Relaxed structures from a DFT study of Pb on W's site in free-standing monolayer 2H-WSe2

They can include metastable forms and reference structures, such as a clean host or a free molecule. Learned potentials proposed many of the starting structures, and made any amorphous part.

A slab (PbSe72W35, charge +1, net moment 1 μB), relaxed in HSE06:
108
Lattice="19.7233 0 0 -9.8616 17.0809 0 0 0 19" pbc="T T F"
Se 6.588 1.901 7.837
Se 9.862 1.903 7.832
Se 13.136 1.9 7.837
Se 0.005 2.158 7.823
Se 8.222 4.747 7.837
Se 11.502 4.746 7.837
Se 4.941 4.755 7.837
Se 14.784 4.752 7.838
Se -1.665 4.851 7.803
Se 1.668 4.855 7.802
Se -3.297 7.615 7.832
Se -0.001 7.628 7.839
Se 3.296 7.617 7.831
Se 6.579 7.589 7.832
Se 9.862 7.588 7.837
Se 13.144 7.589 7.832
Se -4.916 10.418 7.832
Se -1.639 10.441 7.828
Se 1.635 10.442 7.829
Se 4.911 10.417 7.831
Se 8.213 10.425 7.836
Se 11.507 10.427 7.838
Se -6.493 13.213 7.803
Se 6.489 13.208 7.805
Se -3.256 13.266 7.839
Se -0.002 13.276 7.829
Se 3.252 13.265 7.837
Se -7.99 16.006 7.822
Se 7.987 15.999 7.82
Se -4.822 16.097 7.802
Se -1.617 16.126 7.831
Se 1.616 16.126 7.832
Se 4.821 16.096 7.805
Se 3.285 1.897 7.868
Se 16.44 1.896 7.867
Se 9.862 13.288 7.866
W 9.861 0.006 9.5
W 8.226 2.848 9.5
W 11.498 2.847 9.5
W 4.949 2.857 9.5
W 14.774 2.854 9.5
W -1.694 3.028 9.501
W 1.694 3.032 9.5
W -3.296 5.731 9.5
W 0.001 5.736 9.5
W 3.298 5.734 9.5
W 6.58 5.7 9.5
W 9.862 5.694 9.5
W 13.145 5.7 9.5
W 4.935 8.537 9.5
W 8.215 8.534 9.5
W 11.509 8.533 9.5
W 14.785 8.536 9.5
W -1.651 8.56 9.5
W 1.649 8.561 9.5
W -6.547 11.361 9.5
W -3.274 11.371 9.5
W -0.002 11.386 9.5
W 3.271 11.371 9.5
W 6.543 11.356 9.5
W 9.858 11.367 9.5
W -8.088 14.099 9.5
W 8.084 14.102 9.5
W -4.894 14.213 9.5
W -1.624 14.229 9.5
W 1.621 14.228 9.5
W 4.888 14.209 9.5
W -6.388 17.032 9.5
W 6.393 17.03 9.5
W -3.247 17.069 9.5
W 3.244 17.07 9.5
Pb 9.857 17.077 9.501
Se 3.286 1.897 11.132
Se 16.44 1.896 11.133
Se 9.862 13.288 11.134
Se 6.588 1.901 11.162
Se 9.862 1.903 11.167
Se 13.135 1.9 11.164
Se 0.005 2.159 11.179
Se 8.222 4.747 11.163
Se 11.502 4.747 11.162
Se 4.941 4.755 11.162
Se 14.783 4.752 11.162
Se -1.665 4.852 11.198
Se 1.668 4.856 11.198
Se -3.297 7.615 11.168
Se -0.001 7.628 11.161
Se 3.296 7.617 11.168
Se 6.579 7.589 11.167
Se 9.862 7.588 11.162
Se 13.144 7.589 11.168
Se -4.916 10.418 11.168
Se -1.639 10.441 11.171
Se 1.635 10.442 11.171
Se 4.911 10.417 11.168
Se 8.213 10.425 11.163
Se 11.507 10.426 11.162
Se -6.493 13.213 11.197
Se 6.489 13.208 11.195
Se -3.256 13.266 11.161
Se -0.002 13.276 11.171
Se 3.252 13.265 11.163
Se -7.989 16.005 11.179
Se 7.987 15.998 11.18
Se -4.822 16.097 11.198
Se -1.617 16.126 11.168
Se 1.615 16.126 11.168
Se 4.821 16.096 11.195

A slab (PbSe72W35, net moment 2 μB), relaxed in HSE06:
108
Lattice="19.7233 0 0 -9.8616 17.0809 0 0 0 19" pbc="T T F"
Se 6.575 1.898 7.839
Se 9.862 1.899 7.833
Se 13.149 1.898 7.839
Se -0.001 2.229 7.801
Se 8.218 4.739 7.838
Se 11.505 4.739 7.838
Se 4.933 4.751 7.837
Se 14.79 4.751 7.837
Se -1.669 4.884 7.806
Se 1.668 4.883 7.806
Se -3.295 7.629 7.829
Se 3.295 7.628 7.829
Se 6.576 7.583 7.835
Se 9.862 7.578 7.835
Se 13.147 7.583 7.835
Se 0 7.65 7.832
Se -4.907 10.415 7.825
Se 4.908 10.416 7.825
Se 8.21 10.413 7.84
Se 11.514 10.413 7.84
Se -1.635 10.452 7.828
Se 1.636 10.452 7.828
Se -6.494 13.197 7.815
Se 6.496 13.199 7.816
Se -3.258 13.268 7.836
Se 0 13.284 7.826
Se 3.259 13.268 7.837
Se -8.026 15.975 7.832
Se 8.028 15.977 7.833
Se -4.841 16.094 7.803
Se -1.623 16.128 7.833
Se 1.624 16.128 7.833
Se 4.842 16.094 7.802
Se 3.261 1.889 7.875
Se 16.462 1.89 7.875
Se 9.862 13.253 7.861
W 9.862 0.004 9.498
Pb 0.001 0.053 9.5
W 8.221 2.841 9.499
W 11.502 2.841 9.499
W 4.933 2.853 9.499
W 14.79 2.854 9.499
W -1.678 3.058 9.5
W 1.678 3.057 9.5
W 6.574 5.691 9.499
W 9.862 5.686 9.498
W 13.149 5.691 9.499
W -3.302 5.752 9.499
W 0 5.771 9.499
W 3.302 5.751 9.499
W -4.932 8.542 9.498
W 4.933 8.542 9.499
W 8.218 8.52 9.499
W 11.506 8.52 9.499
W -1.649 8.573 9.498
W 1.649 8.573 9.498
W -6.53 11.339 9.499
W 6.531 11.34 9.499
W -3.274 11.373 9.498
W 0.001 11.398 9.498
W 3.275 11.373 9.498
W 9.862 11.358 9.499
W -8.111 14.09 9.5
W 8.113 14.091 9.5
W -4.892 14.209 9.499
W -1.624 14.23 9.498
W 1.625 14.23 9.498
W 4.893 14.21 9.499
W -6.416 17.013 9.5
W 6.416 17.014 9.5
W -3.259 17.067 9.499
W 3.259 17.067 9.499
Se 3.262 1.89 11.125
Se 16.461 1.89 11.125
Se 9.862 13.253 11.139
Se 6.575 1.897 11.159
Se 9.862 1.899 11.164
Se 13.148 1.898 11.159
Se -0.001 2.23 11.199
Se 8.219 4.739 11.159
Se 11.505 4.739 11.159
Se 4.934 4.751 11.161
Se 14.79 4.751 11.161
Se -1.669 4.885 11.192
Se 1.669 4.884 11.193
Se -3.295 7.629 11.168
Se 3.295 7.629 11.168
Se 6.576 7.583 11.163
Se 9.862 7.578 11.163
Se 13.147 7.583 11.163
Se 0 7.651 11.165
Se -4.906 10.415 11.172
Se 4.907 10.416 11.172
Se 8.21 10.413 11.158
Se 11.514 10.413 11.158
Se -1.635 10.452 11.168
Se 1.636 10.453 11.169
Se -6.494 13.197 11.183
Se 6.495 13.198 11.183
Se -3.257 13.268 11.16
Se 0 13.284 11.17
Se 3.258 13.268 11.16
Se -8.025 15.974 11.167
Se 8.028 15.977 11.168
Se -4.84 16.094 11.196
Se -1.623 16.128 11.164
Se 1.623 16.128 11.164
Se 4.841 16.094 11.196

A slab (PbSe72W35), relaxed in HSE06:
108
Lattice="19.7233 0 0 -9.8616 17.0809 0 0 0 19" pbc="T T F"
Se 6.591 1.901 7.842
Se 9.862 1.904 7.835
Se 13.134 1.902 7.843
Se -0.004 2.132 7.842
Se 8.223 4.75 7.837
Se 11.501 4.749 7.837
Se -1.672 4.847 7.818
Se 1.671 4.839 7.821
Se 4.942 4.761 7.84
Se 14.783 4.761 7.84
Se -3.29 7.618 7.828
Se 0.001 7.622 7.837
Se 3.291 7.616 7.828
Se 6.58 7.593 7.836
Se 9.862 7.595 7.841
Se 13.144 7.593 7.836
Se -4.902 10.411 7.834
Se -1.631 10.437 7.828
Se 1.633 10.436 7.828
Se 4.904 10.41 7.834
Se 8.219 10.441 7.842
Se 11.506 10.441 7.841
Se -6.454 13.188 7.791
Se 6.455 13.19 7.79
Se -3.239 13.261 7.836
Se 0 13.273 7.83
Se 3.24 13.261 7.836
Se -7.953 15.974 7.821
Se 7.953 15.977 7.824
Se -4.82 16.096 7.819
Se -1.612 16.124 7.828
Se 1.611 16.124 7.829
Se 4.815 16.092 7.815
Se 3.309 1.903 7.854
Se 16.421 1.898 7.86
Se 9.86 13.35 7.899
W 9.861 0.002 9.5
W 4.945 2.859 9.5
W 8.228 2.853 9.5
W 11.496 2.852 9.5
W 14.781 2.86 9.5
W -1.689 2.994 9.5
W 1.7 2.981 9.5
W -3.302 5.747 9.5
W -0.002 5.74 9.5
W 3.301 5.746 9.5
W 6.585 5.702 9.5
W 9.862 5.698 9.5
W 13.14 5.701 9.5
W -4.928 8.534 9.5
W 4.928 8.532 9.5
W 8.216 8.544 9.5
W 11.508 8.544 9.5
W -1.647 8.558 9.5
W 1.648 8.557 9.5
W -6.533 11.354 9.5
W -3.261 11.368 9.5
W 0.001 11.382 9.5
W 3.263 11.367 9.5
W 6.535 11.356 9.5
W 9.863 11.394 9.5
W -8.001 14.113 9.5
W 8.001 14.11 9.5
W -4.876 14.19 9.5
W -1.616 14.229 9.5
W 1.616 14.229 9.5
W 4.876 14.192 9.5
Pb -9.85 17.065 9.498
W -6.393 17.071 9.5
W -3.23 17.064 9.5
W 3.231 17.064 9.5
W 6.385 17.058 9.5
Se 3.309 1.903 11.146
Se 16.421 1.898 11.14
Se 9.86 13.35 11.101
Se 6.591 1.901 11.158
Se 9.862 1.904 11.165
Se 13.134 1.902 11.158
Se -0.004 2.131 11.157
Se 8.223 4.75 11.163
Se 11.501 4.749 11.163
Se -1.672 4.847 11.182
Se 1.671 4.839 11.179
Se 4.941 4.761 11.16
Se 14.783 4.76 11.16
Se -3.29 7.618 11.172
Se 0.001 7.622 11.163
Se 3.291 7.616 11.172
Se 6.58 7.593 11.165
Se 9.862 7.595 11.16
Se 13.144 7.593 11.164
Se -4.903 10.411 11.166
Se -1.631 10.437 11.172
Se 1.633 10.436 11.172
Se 4.904 10.41 11.166
Se 8.219 10.441 11.158
Se 11.506 10.441 11.159
Se -6.454 13.188 11.209
Se 6.455 13.19 11.21
Se -3.24 13.262 11.165
Se 0 13.273 11.171
Se 3.24 13.261 11.164
Se -7.953 15.974 11.178
Se 7.954 15.978 11.175
Se -4.821 16.096 11.181
Se -1.612 16.124 11.172
Se 1.611 16.124 11.172
Se 4.816 16.093 11.185

A slab (PbSe72W35, net moment 4 μB), relaxed in HSE06:
108
Lattice="19.7233 0 0 -9.8616 17.0809 0 0 0 19" pbc="T T F"
Se 6.582 1.9 7.838
Se 9.862 1.902 7.836
Se 13.143 1.899 7.839
Se 0.002 2.18 7.758
Se 4.937 4.75 7.838
Se 8.221 4.745 7.839
Se 11.504 4.745 7.839
Se 14.788 4.749 7.838
Se -1.662 4.842 7.814
Se 1.664 4.842 7.814
Se -3.294 7.615 7.833
Se 0.001 7.629 7.835
Se 3.295 7.614 7.833
Se 6.579 7.589 7.836
Se 9.863 7.589 7.839
Se 13.146 7.59 7.836
Se -4.914 10.421 7.834
Se -1.637 10.442 7.832
Se 1.638 10.442 7.832
Se 4.915 10.42 7.834
Se 8.217 10.43 7.839
Se 11.507 10.431 7.839
Se -6.501 13.221 7.815
Se 6.499 13.218 7.815
Se -3.255 13.267 7.836
Se 0 13.278 7.832
Se 3.254 13.266 7.836
Se -7.975 15.993 7.76
Se 7.972 15.988 7.758
Se -4.838 16.1 7.815
Se -1.621 16.126 7.834
Se 1.62 16.126 7.834
Se 4.836 16.099 7.815
Se 3.275 1.891 7.868
Se 16.452 1.888 7.87
Se 9.861 13.301 7.87
W 9.861 0.003 9.501
Pb 19.719 0 9.499
W 8.223 2.847 9.5
W 11.502 2.847 9.501
W 4.943 2.853 9.5
W 14.783 2.852 9.5
W -1.672 3.004 9.5
W 1.676 3.003 9.5
W -3.298 5.732 9.5
W 0.001 5.744 9.5
W 3.3 5.732 9.5
W 6.578 5.697 9.5
W 9.863 5.693 9.501
W 13.148 5.697 9.5
W 4.935 8.538 9.501
W 8.217 8.536 9.501
W 11.508 8.537 9.501
W 14.79 8.539 9.501
W -1.647 8.559 9.5
W 1.648 8.559 9.501
W -6.547 11.359 9.501
W -3.273 11.375 9.501
W 0 11.387 9.501
W 3.273 11.374 9.501
W 6.547 11.357 9.501
W 9.862 11.374 9.501
W -8.098 14.131 9.501
W 8.097 14.128 9.501
W -4.888 14.209 9.501
W -1.626 14.228 9.501
W 1.625 14.227 9.501
W 4.886 14.207 9.501
W -6.425 17.031 9.501
W 6.423 17.027 9.5
W -3.248 17.072 9.501
W 3.248 17.071 9.501
Se 3.275 1.891 11.132
Se 16.452 1.888 11.13
Se 9.861 13.301 11.132
Se 6.582 1.9 11.163
Se 9.862 1.902 11.165
Se 13.143 1.9 11.163
Se 0.002 2.179 11.241
Se 4.937 4.749 11.163
Se 8.221 4.745 11.162
Se 11.505 4.745 11.162
Se 14.789 4.749 11.162
Se -1.662 4.842 11.186
Se 1.664 4.842 11.186
Se -3.293 7.614 11.167
Se 0.001 7.629 11.166
Se 3.295 7.614 11.168
Se 6.579 7.589 11.165
Se 9.863 7.589 11.162
Se 13.146 7.589 11.165
Se -4.914 10.421 11.168
Se -1.637 10.442 11.169
Se 1.638 10.441 11.17
Se 4.915 10.42 11.168
Se 8.217 10.43 11.163
Se 11.507 10.431 11.163
Se -6.501 13.221 11.187
Se 6.499 13.218 11.187
Se -3.255 13.267 11.166
Se 0 13.278 11.17
Se 3.254 13.266 11.166
Se -7.976 15.994 11.241
Se 7.973 15.989 11.242
Se -4.838 16.101 11.186
Se -1.621 16.126 11.168
Se 1.62 16.126 11.168
Se 4.836 16.099 11.187

A slab (PbSe72W35), relaxed in HSE06:
108
Lattice="19.7233 0 0 -9.8616 17.0809 0 0 0 19" pbc="T T F"
Se 6.577 1.898 7.84
Se 9.862 1.901 7.834
Se 13.146 1.898 7.84
Se -0.002 2.224 7.803
Se 8.219 4.742 7.839
Se 11.505 4.742 7.839
Se 4.934 4.752 7.838
Se 14.789 4.752 7.839
Se -1.668 4.883 7.805
Se 1.667 4.88 7.806
Se -3.295 7.628 7.83
Se 0 7.649 7.834
Se 3.295 7.627 7.83
Se 6.577 7.585 7.835
Se 9.862 7.581 7.836
Se 13.147 7.585 7.835
Se -4.907 10.416 7.827
Se 4.907 10.416 7.827
Se 8.21 10.416 7.841
Se 11.513 10.416 7.841
Se -1.636 10.451 7.829
Se 1.636 10.451 7.83
Se -6.493 13.2 7.816
Se 6.494 13.201 7.815
Se -3.257 13.268 7.838
Se 0 13.284 7.829
Se 3.257 13.268 7.838
Se -8.022 15.978 7.832
Se 8.024 15.982 7.833
Se -4.839 16.095 7.805
Se -1.622 16.128 7.834
Se 1.622 16.128 7.834
Se 4.838 16.095 7.804
Se 3.263 1.893 7.873
Se 16.461 1.893 7.875
Se 9.861 13.257 7.862
Pb 0.004 0.044 9.5
W 9.861 0.005 9.5
W 8.221 2.844 9.5
W 11.502 2.844 9.5
W 4.935 2.853 9.499
W 14.788 2.853 9.5
W -1.682 3.059 9.5
W 1.683 3.056 9.5
W 3.301 5.749 9.499
W 6.575 5.694 9.5
W 9.862 5.688 9.5
W 13.148 5.694 9.5
W -3.301 5.751 9.5
W 0 5.767 9.5
W -4.932 8.542 9.5
W 4.933 8.542 9.5
W 8.218 8.523 9.5
W 11.506 8.523 9.5
W -1.649 8.572 9.5
W 1.649 8.572 9.5
W -6.53 11.341 9.5
W 6.531 11.342 9.5
W -3.273 11.373 9.5
W 0 11.396 9.5
W 3.274 11.373 9.5
W 9.862 11.361 9.5
W -8.11 14.091 9.5
W 8.111 14.093 9.5
W -4.89 14.21 9.5
W -1.624 14.23 9.5
W 1.624 14.23 9.5
W 4.891 14.211 9.5
W -6.416 17.018 9.5
W 6.414 17.016 9.5
W -3.256 17.068 9.5
W 3.256 17.068 9.5
Se 3.264 1.893 11.126
Se 16.461 1.894 11.125
Se 9.861 13.257 11.138
Se 6.577 1.899 11.16
Se 9.861 1.901 11.165
Se 13.146 1.899 11.16
Se -0.002 2.224 11.196
Se 8.219 4.742 11.161
Se 11.504 4.742 11.161
Se 4.934 4.752 11.161
Se 14.789 4.752 11.161
Se -1.668 4.883 11.194
Se 1.668 4.88 11.194
Se -3.295 7.628 11.17
Se 0 7.649 11.165
Se 3.295 7.627 11.169
Se 6.577 7.585 11.164
Se 9.862 7.581 11.164
Se 13.147 7.585 11.164
Se -4.907 10.416 11.173
Se 4.907 10.416 11.173
Se 8.21 10.416 11.159
Se 11.513 10.416 11.159
Se -1.636 10.451 11.17
Se 1.636 10.451 11.17
Se -6.493 13.2 11.185
Se 6.494 13.201 11.185
Se -3.257 13.268 11.162
Se 0 13.284 11.171
Se 3.257 13.268 11.162
Se -8.021 15.978 11.168
Se 8.025 15.982 11.167
Se -4.839 16.096 11.195
Se -1.623 16.128 11.166
Se 1.622 16.128 11.166
Se 4.838 16.095 11.197

A slab (PbSe72W35, charge -1, net moment 1 μB), relaxed in r2SCAN+rVV10:
108
Lattice="19.7951 0 0 -9.8975 17.143 0 0 0 19" pbc="T T F"
Se 6.613 1.909 7.839
Se 9.902 1.911 7.834
Se 13.198 1.906 7.838
Se -0.001 2.198 7.812
Se 4.958 4.777 7.839
Se 8.254 4.766 7.835
Se 11.551 4.764 7.837
Se 14.849 4.767 7.838
Se -1.672 4.9 7.8
Se 1.676 4.874 7.817
Se 6.604 7.62 7.834
Se 9.901 7.619 7.836
Se 13.197 7.619 7.834
Se -3.304 7.657 7.828
Se 0.004 7.67 7.833
Se 3.306 7.652 7.824
Se -4.923 10.46 7.826
Se -1.641 10.488 7.826
Se 1.64 10.485 7.827
Se 4.924 10.455 7.826
Se 8.246 10.471 7.839
Se 11.553 10.47 7.838
Se -6.509 13.255 7.807
Se -3.265 13.32 7.834
Se -0.003 13.328 7.826
Se 3.257 13.311 7.833
Se 6.502 13.251 7.807
Se 8.006 16.042 7.819
Se -8.038 16.059 7.827
Se 4.828 16.146 7.799
Se -4.855 16.166 7.817
Se -1.625 16.185 7.825
Se 1.618 16.185 7.829
Se 3.31 1.916 7.852
Se 16.533 1.888 7.882
Se 9.897 13.346 7.87
Pb 0.005 0.028 9.502
W 9.894 0.002 9.5
W 4.959 2.866 9.5
W 8.259 2.864 9.5
W 11.55 2.858 9.5
W 14.851 2.859 9.5
W 1.72 3.015 9.5
W -1.66 3.071 9.5
W 6.608 5.721 9.5
W 9.901 5.716 9.5
W 13.2 5.719 9.5
W -3.307 5.774 9.5
W -0.004 5.783 9.5
W 3.313 5.776 9.5
W -4.947 8.577 9.5
W -1.652 8.603 9.5
W 1.658 8.6 9.5
W 4.947 8.573 9.5
W 8.25 8.569 9.5
W 11.551 8.568 9.5
W -6.553 11.393 9.5
W -3.28 11.418 9.5
W -0.001 11.434 9.5
W 3.28 11.412 9.5
W 6.554 11.39 9.5
W 9.899 11.425 9.5
W -8.108 14.172 9.5
W 8.107 14.152 9.5
W -4.904 14.258 9.5
W -1.628 14.285 9.5
W 1.624 14.28 9.5
W 4.891 14.256 9.5
W -6.448 17.129 9.5
W -3.249 17.128 9.5
W 3.251 17.127 9.5
W 6.41 17.057 9.5
Se 3.309 1.916 11.148
Se 16.533 1.888 11.118
Se 9.897 13.347 11.13
Se 6.613 1.909 11.161
Se 9.902 1.911 11.166
Se 13.199 1.906 11.162
Se -0.001 2.199 11.189
Se 4.958 4.777 11.161
Se 8.254 4.766 11.165
Se 11.551 4.764 11.163
Se 14.849 4.767 11.162
Se -1.672 4.899 11.2
Se 1.676 4.874 11.183
Se 6.604 7.62 11.166
Se 9.901 7.619 11.164
Se 13.197 7.619 11.166
Se -3.304 7.657 11.172
Se 0.004 7.67 11.168
Se 3.306 7.652 11.176
Se -4.923 10.46 11.174
Se -1.641 10.488 11.175
Se 1.64 10.485 11.174
Se 4.924 10.455 11.174
Se 8.246 10.471 11.162
Se 11.553 10.471 11.162
Se -6.509 13.255 11.193
Se -3.265 13.32 11.166
Se -0.003 13.328 11.174
Se 3.257 13.311 11.167
Se 6.502 13.251 11.193
Se 8.005 16.041 11.182
Se -8.036 16.058 11.174
Se 4.828 16.146 11.201
Se -4.855 16.166 11.183
Se -1.625 16.185 11.175
Se 1.618 16.185 11.171

A slab (PbSe72W35, charge -1, net moment 3 μB), relaxed in r2SCAN+rVV10:
108
Lattice="19.7951 0 0 -9.8975 17.143 0 0 0 19" pbc="T T F"
Se 6.599 1.901 7.837
Se 9.898 1.905 7.832
Se 13.196 1.901 7.837
Se -0.001 2.214 7.761
Se 4.949 4.762 7.836
Se 8.249 4.757 7.835
Se 11.547 4.757 7.835
Se 14.846 4.762 7.837
Se -1.67 4.879 7.812
Se 1.67 4.878 7.811
Se -3.305 7.648 7.825
Se 3.305 7.648 7.825
Se 6.601 7.612 7.833
Se 9.898 7.611 7.834
Se 13.194 7.612 7.833
Se 0 7.667 7.827
Se -4.926 10.453 7.825
Se -1.641 10.481 7.825
Se 1.642 10.481 7.825
Se 4.926 10.453 7.825
Se 8.244 10.464 7.837
Se 11.551 10.464 7.837
Se -6.514 13.253 7.812
Se -3.262 13.309 7.829
Se 0 13.324 7.824
Se 3.263 13.309 7.83
Se 6.514 13.254 7.813
Se -8.006 16.031 7.767
Se 8.007 16.032 7.767
Se -4.85 16.149 7.81
Se 4.851 16.149 7.811
Se -1.624 16.18 7.827
Se 1.625 16.18 7.827
Se 3.271 1.887 7.871
Se 16.524 1.887 7.872
Se 9.898 13.341 7.868
Pb 0 0.009 9.501
W 4.947 2.854 9.499
W 8.25 2.853 9.498
W 11.545 2.853 9.499
W 14.849 2.854 9.499
W -1.67 3.034 9.5
W 1.67 3.033 9.5
W 6.599 5.711 9.498
W 9.898 5.709 9.498
W 13.196 5.711 9.499
W -3.312 5.767 9.499
W 0 5.784 9.499
W 3.312 5.766 9.499
W -4.948 8.569 9.498
W -1.654 8.595 9.498
W 1.654 8.595 9.498
W 4.949 8.569 9.498
W 8.247 8.56 9.499
W 11.548 8.56 9.499
W -6.557 11.386 9.499
W -3.282 11.41 9.498
W 0 11.429 9.498
W 3.282 11.41 9.498
W 6.557 11.386 9.499
W 9.898 11.418 9.499
W -8.12 14.167 9.5
W 8.121 14.167 9.5
W -4.897 14.251 9.499
W -1.628 14.276 9.498
W 1.628 14.276 9.498
W 4.898 14.251 9.499
W -6.446 17.071 9.5
W -3.255 17.125 9.499
W 0 17.141 9.498
W 3.256 17.124 9.499
W 6.447 17.072 9.5
Se 3.271 1.887 11.127
Se 16.524 1.888 11.128
Se 9.898 13.341 11.131
Se 6.599 1.901 11.16
Se 9.898 1.905 11.165
Se 13.196 1.901 11.161
Se 0 2.215 11.239
Se 4.949 4.762 11.161
Se 8.248 4.757 11.162
Se 11.547 4.757 11.162
Se 14.846 4.762 11.161
Se -1.67 4.88 11.187
Se 1.67 4.879 11.187
Se -3.305 7.648 11.171
Se 3.305 7.648 11.171
Se 6.601 7.612 11.164
Se 9.898 7.611 11.163
Se 13.195 7.612 11.164
Se 0 7.668 11.169
Se -4.925 10.453 11.172
Se -1.641 10.481 11.171
Se 1.641 10.481 11.171
Se 4.926 10.453 11.172
Se 8.244 10.464 11.16
Se 11.552 10.464 11.16
Se -6.513 13.253 11.186
Se -3.261 13.309 11.167
Se 0 13.324 11.172
Se 3.262 13.309 11.168
Se 6.514 13.253 11.186
Se -8.005 16.03 11.233
Se 8.006 16.031 11.233
Se -4.849 16.148 11.188
Se 4.85 16.148 11.188
Se -1.624 16.18 11.17
Se 1.625 16.18 11.17

A slab (PbSe72W35, charge -1, net moment 1 μB), relaxed in HSE06:
108
Lattice="19.7233 0 0 -9.8616 17.0809 0 0 0 19" pbc="T T F"
Se 6.591 1.899 7.843
Se 9.867 1.901 7.837
Se 13.152 1.895 7.841
Se 0.017 2.192 7.82
Se 8.225 4.746 7.838
Se 11.51 4.742 7.841
Se 14.797 4.744 7.841
Se 4.941 4.759 7.842
Se -1.661 4.875 7.8
Se 1.673 4.865 7.818
Se -3.294 7.624 7.833
Se 0.002 7.641 7.836
Se 3.294 7.627 7.827
Se 6.579 7.59 7.838
Se 9.865 7.586 7.838
Se 13.15 7.586 7.837
Se -4.91 10.422 7.829
Se -1.64 10.448 7.829
Se 1.631 10.446 7.831
Se 4.904 10.415 7.827
Se 8.211 10.424 7.842
Se 11.513 10.425 7.843
Se -6.503 13.217 7.815
Se 6.484 13.2 7.818
Se -3.261 13.271 7.839
Se -0.006 13.278 7.829
Se 3.245 13.259 7.836
Se -8.021 16.019 7.839
Se 7.972 15.97 7.821
Se -4.836 16.105 7.815
Se -1.619 16.124 7.829
Se 1.612 16.122 7.833
Se 4.808 16.082 7.799
Se 3.299 1.907 7.862
Se 16.479 1.873 7.888
Se 9.86 13.272 7.862
W 9.858 -0.001 9.5
Pb 19.704 0.011 9.499
W 11.509 2.843 9.5
W 14.797 2.844 9.5
W 4.945 2.855 9.5
W 8.232 2.851 9.5
W 1.715 3.019 9.5
W -1.651 3.06 9.5
W -3.293 5.744 9.5
W 6.585 5.698 9.5
W 9.866 5.692 9.5
W 13.155 5.693 9.5
W -0.003 5.761 9.5
W 3.303 5.76 9.5
W -4.931 8.545 9.5
W 4.928 8.542 9.5
W 8.221 8.53 9.5
W 11.509 8.528 9.5
W -1.647 8.569 9.5
W 1.651 8.567 9.5
W 6.525 11.342 9.5
W -6.533 11.355 9.5
W -3.274 11.374 9.5
W -0.006 11.391 9.5
W 3.267 11.368 9.5
W 9.861 11.372 9.5
W -8.116 14.114 9.5
W 8.104 14.086 9.5
W -4.893 14.213 9.5
W -1.625 14.23 9.5
W 1.617 14.223 9.5
W 4.87 14.203 9.5
W 6.385 16.981 9.5
W -6.42 17.054 9.5
W -3.238 17.062 9.5
W 3.241 17.061 9.5
Se 3.299 1.907 11.138
Se 16.479 1.873 11.111
Se 9.86 13.272 11.138
Se 6.591 1.899 11.157
Se 9.867 1.901 11.163
Se 13.152 1.895 11.159
Se 0.017 2.191 11.179
Se 8.225 4.746 11.162
Se 11.51 4.742 11.159
Se 14.797 4.744 11.159
Se 4.941 4.759 11.158
Se -1.661 4.875 11.2
Se 1.673 4.865 11.182
Se -3.294 7.624 11.167
Se 0.002 7.641 11.164
Se 3.294 7.627 11.173
Se 6.579 7.59 11.161
Se 9.865 7.586 11.162
Se 13.15 7.586 11.163
Se -4.91 10.422 11.171
Se -1.64 10.448 11.171
Se 1.631 10.446 11.169
Se 4.903 10.415 11.173
Se 8.211 10.424 11.158
Se 11.513 10.425 11.157
Se -6.503 13.217 11.184
Se 6.484 13.2 11.182
Se -3.261 13.271 11.161
Se -0.006 13.278 11.171
Se 3.245 13.259 11.164
Se -8.021 16.019 11.16
Se 7.972 15.97 11.179
Se -4.836 16.105 11.184
Se -1.619 16.124 11.171
Se 1.612 16.122 11.167
Se 4.808 16.082 11.201
